DFT results

Y2CrMnO6 in P21/c, (010) surface, 11.3 Å film by HSEsol (remark: not the ground state) → EA 3.46 eV
(100) SrCaGe surface in P4/nmm, thickness t = 12.2 Å by HSE06 → EA 2.60 eV
HfTiSnS6 in Cm, 2D form, 2-layer-thick film by TASK (remark: doubtful) → EA 5.62 eV
(11-20) RbMgIrCl6 surface in P312, thickness t = 6.3 Å by HSE06 → EA 4.89 eV
Hf5S7Se3, 2D form by PBEsol → EA 5.13 eV
(100) In3GaP4 surface in I-42m, thickness t = 11.5 Å by MS-PBEl → EA 3.82 eV
(11-20) GaAl3BAs5 surface in R3m, thickness t = 3.9 Å by MS-PBEl → EA 3.65 eV
(010) InGaB2As4 surface in P1, thickness t = 7.4 Å by r²SCAN → EA 4.49 eV
(010) Ca2CrNbO6 surface in P21/c, thickness t = 5.5 Å by HSE12 (remark: not the ground state) → EA 1.86 eV
(11-20) CaAlSiH surface in P3m1, thickness t = 10.3 Å by r2SCAN+rVV10 → EA 3.76 eV
(10-10) SrThCl6 surface in R-3, thickness t = 5.9 Å by SOGGA → EA 3.22 eV
CsNa2CuS2 in I4/mmm, (100) surface, 4.9 Å film by HSE12 → EA 1.43 eV
(11-20) KBiSTe surface in R3m, thickness t = 8.6 Å by HSE12 → EA 2.44 eV
(110) Ba2Nb2O7 surface in C2/m, thickness t = 12.4 Å by r²SCAN → EA 1.69 eV
SiS2 (silicon(IV) sulfide), slab cut parallel to the (010) plane, thickness ~12 Å, O replacing the outermost S atoms by LDA → EA 3.85 eV
(100) Pb2SnS3 surface in Immm, thickness t = 4.1 Å by HSE06 → EA 2.95 eV